Calculated properties

| compound | space group | case | functional | remark | result |
|---|---|---|---|---|---|
| La₃BiSe₂ | P3̄m1, no. 164 | - | r2SCAN | - | formation energy from the elements -1.9 eV atom⁻¹ |
| SrTa₄O₁₁ | P6₃22, no. 182 | Zr on the Ta site (site 2 of 2), 1 in every 8 substituted | r2SCAN | - | substitution energy 1.3 eV |
| Ca2MoO5 | C2 | (100) surface, 8.6 Å film | HSE06 | - | electron affinity χ 1.9 eV |
| SrRhNiSb₂ | P4/nmm, no. 129 | - | MACE-MPA-0 (machine-learned potential) | - | wavenumber of the lowest-lying optical phonon at the Brillouin zone centre (negative if imaginary) 55.74 cm^-1 |
| La₂PtPd₅ | Pbam, no. 55 | Co on the Pt site, 1 in every 4 substituted | r2SCAN | doubtful: it includes the strain energy of another functional's geometry | substitution energy 2.0 eV |
| CdZn7S8 | Pm | In substituting for Zn (site 4 of 7), 1 in 14 | r²SCAN+SOC | doubtful: it includes the strain energy of another functional's geometry | substitution energy 2.0 eV |
| BaSrZnAs₂ | Cmc2₁, no. 36 | Sb on the Zn site, 1 in every 6 substituted | rev-vdW-DF2 | - | calculated max. energy gap near E_F 0.388 eV; calculated energy gap between occupied and unoccupied states 0.000 eV |
| Sc₃PdAg₃O₈ | C2/m, no. 12 | Cd on the Ag site (site 2 of 2), 1 in every 6 substituted | HSE06 | - | calculated energy gap between occupied and unoccupied states 0.000 eV; net magnetic moment of the simulation cell (spin only) 1 μB; largest atomic spin magnetic moment 0.339 μB |
| SrCo₂PAs | I4mm, no. 107 | (100) slab, 3.8 Å thick | MACE-MPA-0 (machine-learned potential) | - | γ_surf 1.1 J m⁻² |
| CoAgCu₆ | P4/mmm, no. 123 | Ni on the Co site, 1 in every 4 substituted | PBEsol | - | DOS within ~0.4 eV of E_F 0.635 states/eV per atom; near-E_F spin polarization -45.85 %; net magnetic moment of the simulation cell (spin only) 3.236 μB; largest atomic spin magnetic moment 1.263 μB |
| MgAl₂Se₂S₂ | C2, no. 5 | - | PBEsol | - | V/N 23 Å3/atom |
| HgZn₅Se₃Te₃ | Cm, no. 8 | neutral Se vacancy (next to 2 Hg and 2 Zn), supercell size: 36 atoms, reference: pure elements | PBEsol | - | defect formation enthalpy ΔH_f 1.8 eV |
| Ca₂SnTe₃ | Immm, no. 71 | - | PBE0 | - | V/N 33 Å3/atom |
| YSc₂InN | P4/mmm, no. 123 | neutral Y antisite on the Sc site, cell size N_atoms = 30 | HSE06 | - | DOS within ~0.4 eV of E_F 0.395 states/eV per atom |
| YNi₂Zn₃ | P6/mmm, no. 191 | Lu on the Y site, 1 in every 6 substituted | PBEsol | - | substitution energy 0.1 eV |
| HfCuZn | P-62m | (10-10) surface, 5.8 Å film | r2SCAN | - | DOS within ~0.2 eV of E_F 0.940 states/eV per atom |